Simulation summary

- monoclinic B2O3 [C2/c, #15]: DFT (r2SCAN) magnetic moment per atom 0.00 μB/atom
- tetragonal CdZn2BeS4 [I-42m, #121], phosphorus incorporated on the sulfur sublattice: the study of a defect (r2SCAN+rVV10, against HSE06's band edges, with one trapped carrier's self-interaction removed) E_f(defect) at EF = (EV + EC)/2 for the most favorable chemical potentials 0.85 eV